First-principles data

Within r2SCAN shifted to the HSE06 gap, Ca4RuO6 (R-3c) is found to have a refractive index at long wavelengths of 2.10, an electronic permittivity of 4.41, a refractive index at 589 nm of 2.24, a birefringence at long wavelengths of 0.026, a birefringence at 589 nm of 0.006 and an onset of direct absorption at 1 per μm of 2.13 eV.

SrIn$_{2}$Te$_{2}$Se$_{2}$ (Cccm) was studied in r2SCAN+rVV10, where its bulk modulus equals 28 GPa.

Within DFT (r2SCAN), Mg$_{7}$Rh$_{2}$In$_{2}$ (Immm) is found to have a reflectance (450 nm) of 61 %, a reflectance (550 nm) of 58 %, a reflectance (633 nm) of 57 % and a reflectance (650 nm) of 58 %.

Within DFT (r2SCAN), SnB$_{5}$O$_{7}$F$_{3}$ (Cmc2$_{1}$) is found to have an elastic constant (C44) of 9.5 GPa, an elastic constant (C55) of 83.5 GPa and an elastic constant (C66) of 7.7 GPa.

K$_{3}$Np$_{3}$HfS$_{8}$ (R$\bar{3}$m) was studied in r2SCAN+rVV10, where its hole mass (in the ab plane) equals 0.77 m_e and its hole mass (along c) equals 26 m_e.

Within DFT (r2SCAN), ZnIn$_{8}$Sn$_{2}$ (C2/m) is found to have an absorption of a small sphere in water (400 to 700 nm) of 4.2 μm²/μm³ and an absorption of a small sphere in water (700 to 1350 nm) of 1.2 μm²/μm³.

Within r2SCAN+U, Mn$_{3}$O$_{5}$F (P$\bar{1}$) is found to have a nearest neighbours (Mn–O) of 1.84 Å and a nearest neighbours (Mn–F) of 2.00 Å.

Within DFT (r2SCAN), YNbGe (I4/mmm) is found to have a nearest neighbours (Nb–Ge) of 2.80 Å and a nearest neighbours (Y–Ge) of 2.94 Å.